Simulation summary

Crystal & Symmetry & System & Theory & Result & experimental value \\
\hline
L12 AuCu$_{3}$ & Pm-3m, no. 221 & at a pressure of 4 GPa & PBEsol & Voigt-Reuss-Hill Poisson ratio ν$_{VRH}$ 0.356; aggregate compressional wave velocity V$_{P}$ 4.644 km/s; shear sound speed (polycrystalline) 2.198 km/s; θ$_{D}$ from the mean sound velocity 317.4 K & AuCu3 (Pm-3m) at ambient pressure: Debye temperature = 285 K (calorimetric, low-temperature limit) \\
A15 V$_{3}$Sn & - & - & PBE & average DOS within approximately ±0.2 eV of the Fermi level 1.495 states/eV per atom & - \\
AlBNP & P3m1 & - & PBEsol & atomic volume 11.4 Å^3/atom & - \\
Ti$_{2}$NbB$_{6}$ & R-3m, no. 166 & - & PBEsol & formation energy per atom -1.03 eV atom⁻¹ & - \\